Simulation summary

Calculations on an isolated slab with 5 metal-atom layers built from bulk P21/c ZrO$_2$ in the (101) orientation (nothing adsorbed on either face) with r2SCAN+rVV10 (remark: not checked against measurements) yield a mean bond length of O bound to 2 cations (at the surface) of 1.99 Å, a mean Bader charge of O bound to 2 cations (at the surface) of -1.27 e, a mean bond length of O bound to 3 cations (at the surface) of 2.14 Å, a mean Bader charge of O bound to 3 cations (at the surface) of -1.32 e, a mean bond length of O bound to 4 cations (at the surface) of 2.18 Å and a mean Bader charge of O bound to 4 cations (at the surface) of -1.37 e.
Calculations on an isolated slab with 6 metal-atom layers built from bulk P21/c Hf$_{0.5}$Zr$_{0.5}$O$_2$ in the (010) orientation (alternating Hf and Zr planes, -3% biaxial strain, clean surfaces) with r2SCAN+rVV10 (remark: not checked against measurements) yield a mean bond length of O bound to 2 cations (at the face with the higher vacuum level) of 1.96 Å, a mean Bader charge of O bound to 2 cations (at the face with the higher vacuum level) of -1.23 e, a mean bond length of O bound to 4 cations (at the face with the higher vacuum level) of 2.20 Å and a mean Bader charge of O bound to 4 cations (at the face with the higher vacuum level) of -1.36 e.
Calculations on a freestanding (001)-oriented HfO$_2$ thin film 6 cation layers thick, cut from the ferroelectric orthorhombic Pca2_1 phase (polar axis c, in-plane lattice relaxed, with areas as cut, with 1 × (OH⁻ added on the positive face and H⁺ added on the negative face) per 26 Å² cell) with r2SCAN+rVV10 (remark: not checked against measurements) yield a mean bond length of O bound to 2 cations (at the polarization's negative face) of 2.00 Å, a mean Bader charge of O bound to 2 cations (at the polarization's negative face) of -1.25 e, a mean bond length of O bound to 3 cations (at the polarization's negative face) of 2.15 Å, a mean Bader charge of O bound to 3 cations (at the polarization's negative face) of -1.35 e, a mean bond length of OH bound to 2 cations (at the polarization's negative face) of 2.17 Å and a mean Bader charge of OH bound to 2 cations (at the polarization's negative face) of -0.68 e.